r²SCAN run on CuZr4N2 in P21/m finished: lattice parameter along the a axis = 3.318 Å, b-axis lattice constant = 11.66 Å, lattice parameter c = 5.779 Å
r²SCAN run on Zn3Hg2S5 in Cm, gold at the zinc position (site 3 of 3), on 1 of 9 sublattice sites finished: lattice parameter along the a axis = 13.12 Å, b-axis lattice constant = 3.953 Å, lattice parameter c = 9.723 Å, mean dopant-site bond length (CN = 4) = 2.466 Å, relative variation of the volume per atom = 0.783 %